Ni6In2SnSb (Pmm2) by r²SCAN => density of states N(E) averaged over approximately E_F ± 0.2 eV 0.586 states/eV per atom
C2H6Zn (P21/c), at 2 GPa by r2SCAN+rVV10 (remark: doubtful) => direction-averaged hole mass m_h (harmonic mean) 1.927 m_0